| Formula | Space group | Functional | Result |
|---|---|---|---|
| tetragonal Ni<sub>2</sub>CuSb | I4/mmm | DFT-r2SCAN | V<sub>zz</sub>(Ni) -0.19 ×10²¹ V/m²; asymmetry parameter of the electric field gradient at Ni 0.00; modulus of the nickel nuclear quadrupole coupling e²Qq/h 0.728 MHz; highest Ni NQR frequency 0.364 MHz; V<sub>zz</sub>(Cu) 0.03 ×10²¹ V/m²; V<sub>zz</sub>(Sb) 0.00 ×10²¹ V/m² |
| trigonal RbAgMn<sub>2</sub>Br<sub>8</sub> | P-3 | r²SCAN+U+rVV10 | V<sub>zz</sub>(Mn) -0.39 ×10²¹ V/m²; asymmetry parameter of the electric field gradient at Mn 0.00; modulus of the manganese nuclear quadrupole coupling e²Qq/h 3.11 MHz; highest Mn NQR frequency 0.934 MHz |
| hexagonal ScCu<sub>2</sub>In | P6<sub>3</sub>/mmc | DFT-r2SCAN | V<sub>zz</sub>(Sc) 3.26 ×10²¹ V/m²; asymmetry parameter of the electric field gradient at Sc 0.00; modulus of the scandium nuclear quadrupole coupling e²Qq/h 17.3 MHz; highest Sc NQR frequency 3.71 MHz; V<sub>zz</sub>(Cu) -2.84 ×10²¹ V/m²; asymmetry parameter of the electric field gradient at Cu 0.00 |
| orthorhombic Zr<sub>3</sub>CuO | Cmcm | DFT-r2SCAN | V<sub>zz</sub>(Cu) 5.12 ×10²¹ V/m²; asymmetry parameter of the electric field gradient at Cu 0.83; modulus of the copper nuclear quadrupole coupling e²Qq/h 27.2 MHz; highest Cu NQR frequency 15.1 MHz; V<sub>zz</sub>(O) -0.61 ×10²¹ V/m²; asymmetry parameter of the electric field gradient at O 0.91 |
| tetragonal CuAlSiSe<sub>4</sub> | I-4 | DFT-r2SCAN | V<sub>zz</sub>(Cu) 0.81 ×10²¹ V/m²; asymmetry parameter of the electric field gradient at Cu 0.00; modulus of the copper nuclear quadrupole coupling e²Qq/h 4.30 MHz; highest Cu NQR frequency 2.15 MHz; V<sub>zz</sub>(Al) 0.093 ×10²¹ V/m²; asymmetry parameter of the electric field gradient at Al 0.00 |
| orthorhombic CaYCuTeSe<sub>2</sub> | Cmcm | r²SCAN+rVV10 | V<sub>zz</sub>(Se) 8.69 ×10²¹ V/m²; asymmetry parameter of the electric field gradient at Se 0.24 |
| rhombohedral Ca<sub>3</sub>MnTa<sub>3</sub>N<sub>8</sub> | R-3m | DFT-r2SCAN | V<sub>zz</sub>(Ca) -3.72 ×10²¹ V/m²; asymmetry parameter of the electric field gradient at Ca 0.11; modulus of the calcium nuclear quadrupole coupling e²Qq/h 3.67 MHz; highest Ca NQR frequency 0.786 MHz; V<sub>zz</sub>(Mn) -1.88 ×10²¹ V/m²; asymmetry parameter of the electric field gradient at Mn 0.00 |
| hexagonal Sc<sub>3</sub>Ru<sub>2</sub>RhAl<sub>3</sub> | P-62m | DFT-r2SCAN | V<sub>zz</sub>(Sc) 1.12 ×10²¹ V/m²; asymmetry parameter of the electric field gradient at Sc 0.99; modulus of the scandium nuclear quadrupole coupling e²Qq/h 5.94 MHz; highest Sc NQR frequency 1.14 MHz; V<sub>zz</sub>(Ru) 6.82 ×10²¹ V/m²; asymmetry parameter of the electric field gradient at Ru 0.00 |
| trigonal CsY(SeO<sub>4</sub>)<sub>2</sub> | P-3 | DFT-r2SCAN | V<sub>zz</sub>(Cs) 6.08 ×10²¹ V/m²; asymmetry parameter of the electric field gradient at Cs 0.00; modulus of the cesium nuclear quadrupole coupling e²Qq/h 0.505 MHz; highest Cs NQR frequency 0.108 MHz; V<sub>zz</sub>(Y) -2.39 ×10²¹ V/m²; asymmetry parameter of the electric field gradient at Y 0.00 |
| trigonal Nb<sub>4</sub>Ga<sub>2</sub>CN | P-3m1 | DFT-r2SCAN | V<sub>zz</sub>(N) -0.57 ×10²¹ V/m²; asymmetry parameter of the electric field gradient at N 0.00; modulus of the nitrogen nuclear quadrupole coupling e²Qq/h 0.280 MHz; highest N NQR frequency 0.210 MHz |
| monoclinic Ca<sub>2</sub>Mn(BO<sub>3</sub>)<sub>2</sub> | C2/m | r²SCAN+U | V<sub>zz</sub>(Ca) -0.79 ×10²¹ V/m²; asymmetry parameter of the electric field gradient at Ca 0.70; modulus of the calcium nuclear quadrupole coupling e²Qq/h 0.780 MHz; highest Ca NQR frequency 0.158 MHz; V<sub>zz</sub>(Mn) -3.18 ×10²¹ V/m²; asymmetry parameter of the electric field gradient at Mn 0.46 |
| monoclinic C<sub>2</sub>H<sub>6</sub>Br<sub>2</sub>SSe | P2<sub>1</sub>/c | r²SCAN+rVV10 | V<sub>zz</sub>(Se) -88.0 ×10²¹ V/m²; asymmetry parameter of the electric field gradient at Se 0.15; V<sub>zz</sub>(S) -17.0 ×10²¹ V/m²; asymmetry parameter of the electric field gradient at S 0.04; modulus of the sulfur nuclear quadrupole coupling e²Qq/h 28.5 MHz; highest S NQR frequency 14.3 MHz |
| C10H6Cu2N4 | C2/c | r²SCAN+rVV10 | V<sub>zz</sub>(Cu) 14.6 ×10²¹ V/m²; asymmetry parameter of the electric field gradient at Cu 0.35; modulus of the copper nuclear quadrupole coupling e²Qq/h 77.6 MHz; highest Cu NQR frequency 39.6 MHz |
| tetragonal Y<sub>2</sub>Pd<sub>2</sub>B<sub>2</sub>CN | P4mm | DFT-r2SCAN | V<sub>zz</sub>(C) -2.88 ×10²¹ V/m²; asymmetry parameter of the electric field gradient at C 0.00; V<sub>zz</sub>(N) -2.98 ×10²¹ V/m²; asymmetry parameter of the electric field gradient at N 0.00; modulus of the nitrogen nuclear quadrupole coupling e²Qq/h 1.47 MHz; highest N NQR frequency 1.11 MHz |
| monoclinic ScNb<sub>2</sub>Mn<sub>9</sub> | C2/m | DFT-r2SCAN | V<sub>zz</sub>(Sc) -0.98 ×10²¹ V/m²; asymmetry parameter of the electric field gradient at Sc 0.48; modulus of the scandium nuclear quadrupole coupling e²Qq/h 5.23 MHz; highest Sc NQR frequency 1.09 MHz; V<sub>zz</sub>(Nb) -1.94 ×10²¹ V/m²; asymmetry parameter of the electric field gradient at Nb 0.91 |
| cubic CaSnF<sub>6</sub> | Fm-3m | DFT-r2SCAN | V<sub>zz</sub>(Ca) 0.00 ×10²¹ V/m²; V<sub>zz</sub>(Sn) 0.00 ×10²¹ V/m²; V<sub>zz</sub>(F) 12.1 ×10²¹ V/m²; asymmetry parameter of the electric field gradient at F 0.00 |
| Tl2InPaS5 | Cmc21 | r²SCAN+rVV10 | V<sub>zz</sub>(In) -13.9 ×10²¹ V/m²; asymmetry parameter of the electric field gradient at In 0.65; modulus of the indium nuclear quadrupole coupling e²Qq/h 259 MHz; highest In NQR frequency 41.7 MHz; V<sub>zz</sub>(Pa) -27.2 ×10²¹ V/m²; asymmetry parameter of the electric field gradient at Pa 0.38 |
| LaCu4P3 | P4/nmm | DFT-r2SCAN | V<sub>zz</sub>(La) -0.23 ×10²¹ V/m²; asymmetry parameter of the electric field gradient at La 0.00; modulus of the lanthanum nuclear quadrupole coupling e²Qq/h 1.17 MHz; highest La NQR frequency 0.251 MHz; V<sub>zz</sub>(Cu) -1.14 ×10²¹ V/m²; asymmetry parameter of the electric field gradient at Cu 0.88 |
| orthorhombic Sr<sub>2</sub>GaSnS<sub>5</sub> | Cmc2<sub>1</sub> | DFT-r2SCAN | V<sub>zz</sub>(Ga) -4.14 ×10²¹ V/m²; asymmetry parameter of the electric field gradient at Ga 0.52; modulus of the gallium nuclear quadrupole coupling e²Qq/h 17.1 MHz; highest Ga NQR frequency 8.95 MHz; V<sub>zz</sub>(Sn) -5.16 ×10²¹ V/m²; asymmetry parameter of the electric field gradient at Sn 0.39 |
| tetragonal La<sub>2</sub>Pd<sub>5</sub>Cu<sub>2</sub>Ag | P4/mbm | DFT-r2SCAN | V<sub>zz</sub>(La) 2.76 ×10²¹ V/m²; asymmetry parameter of the electric field gradient at La 0.32; modulus of the lanthanum nuclear quadrupole coupling e²Qq/h 13.7 MHz; highest La NQR frequency 2.91 MHz; V<sub>zz</sub>(Cu) -8.05 ×10²¹ V/m²; asymmetry parameter of the electric field gradient at Cu 0.35 |
| monoclinic Rb<sub>6</sub>I<sub>5</sub>Br | C2/m | r²SCAN+rVV10 | V<sub>zz</sub>(Br) 0.25 ×10²¹ V/m²; asymmetry parameter of the electric field gradient at Br 0.25; modulus of the bromine nuclear quadrupole coupling e²Qq/h 1.84 MHz; highest Br NQR frequency 0.932 MHz |
| trigonal EuZn<sub>2</sub>As<sub>2</sub> | P-3m1 | DFT-r2SCAN | V<sub>zz</sub>(Eu) -0.70 ×10²¹ V/m²; asymmetry parameter of the electric field gradient at Eu 0.00; modulus of the europium nuclear quadrupole coupling e²Qq/h 15.3 MHz; highest Eu NQR frequency 4.59 MHz; V<sub>zz</sub>(Zn) 0.55 ×10²¹ V/m²; asymmetry parameter of the electric field gradient at Zn 0.00 |
| Cd2Mn3O8 | C2/m | r²SCAN+U | V<sub>zz</sub>(Cd) -5.98 ×10²¹ V/m²; asymmetry parameter of the electric field gradient at Cd 0.12 |
| alpha-KHoW<sub>2</sub>O<sub>8</sub> | - | DFT-r2SCAN | V<sub>zz</sub>(K) 0.80 ×10²¹ V/m²; asymmetry parameter of the electric field gradient at K 0.03; modulus of the potassium nuclear quadrupole coupling e²Qq/h 1.16 MHz; highest K NQR frequency 0.582 MHz; V<sub>zz</sub>(W) 30.2 ×10²¹ V/m²; asymmetry parameter of the electric field gradient at W 0.81 |
| monoclinic SrY<sub>2</sub>RhO<sub>6</sub> | P2<sub>1</sub>/c | DFT-r2SCAN | V<sub>zz</sub>(Rh) -19.5 ×10²¹ V/m²; asymmetry parameter of the electric field gradient at Rh 0.50 |
| NH4B5O6(OH)4·2H2O | Aea2 | r²SCAN+rVV10 | V<sub>zz</sub>(N) -0.28 ×10²¹ V/m²; asymmetry parameter of the electric field gradient at N 0.35; modulus of the nitrogen nuclear quadrupole coupling e²Qq/h 0.138 MHz; highest N NQR frequency 0.116 MHz |
| hexagonal Ti<sub>2</sub>SiN | P6<sub>3</sub>/mmc | DFT-r2SCAN | V<sub>zz</sub>(N) 0.11 ×10²¹ V/m²; asymmetry parameter of the electric field gradient at N 0.00; modulus of the nitrogen nuclear quadrupole coupling e²Qq/h 0.055 MHz; highest N NQR frequency 0.041 MHz |
| orthorhombic NaCuPO<sub>4</sub> | P2<sub>1</sub>2<sub>1</sub>2<sub>1</sub> | r²SCAN+U | V<sub>zz</sub>(Na) 1.00 ×10²¹ V/m²; asymmetry parameter of the electric field gradient at Na 0.64; modulus of the sodium nuclear quadrupole coupling e²Qq/h 2.52 MHz; highest Na NQR frequency 1.34 MHz; V<sub>zz</sub>(Cu) -15.4 ×10²¹ V/m²; asymmetry parameter of the electric field gradient at Cu 0.64 |
| tetragonal Ba<sub>2</sub>Pd<sub>4</sub>BiSb<sub>3</sub> | P-4m2 | r²SCAN+rVV10 | V<sub>zz</sub>(Ba) 2.01 ×10²¹ V/m²; asymmetry parameter of the electric field gradient at Ba 0.36; modulus of the barium nuclear quadrupole coupling e²Qq/h 11.5 MHz; highest Ba NQR frequency 5.86 MHz; V<sub>zz</sub>(Bi) -61.6 ×10²¹ V/m²; asymmetry parameter of the electric field gradient at Bi 0.00 |
| CH4Co2O7P2 | C2/c | r²SCAN+rVV10 | V<sub>zz</sub>(C) -0.31 ×10²¹ V/m²; asymmetry parameter of the electric field gradient at C 0.68 |
| orthorhombic TlBa<sub>3</sub>I<sub>2</sub> | Immm | r²SCAN+rVV10 | V<sub>zz</sub>(Tl) 37.8 ×10²¹ V/m²; asymmetry parameter of the electric field gradient at Tl 0.05; V<sub>zz</sub>(I) 2.19 ×10²¹ V/m²; asymmetry parameter of the electric field gradient at I 0.14; modulus of the iodine nuclear quadrupole coupling e²Qq/h 36.5 MHz; highest I NQR frequency 10.9 MHz |
| tetragonal V<sub>4</sub>Cr<sub>3</sub>Fe | P4/mmm | DFT-r2SCAN | V<sub>zz</sub>(V) 0.23 ×10²¹ V/m²; asymmetry parameter of the electric field gradient at V 0.98; modulus of the vanadium nuclear quadrupole coupling e²Qq/h 0.290 MHz; highest V NQR frequency 0.056 MHz; V<sub>zz</sub>(Fe) 0.22 ×10²¹ V/m²; asymmetry parameter of the electric field gradient at Fe 0.00 |